crystal, symmetry, theory, max. atomic moment [μ_B], J_s [T], absolute DOS spin polarization at E_F [%], energy of the lowest non-ferromagnetic order relative to the ferromagnetic state [meV per magnetic atom]
SrLaNiFeO6, R3, r²SCAN, 2.79, 0.52, 100, 39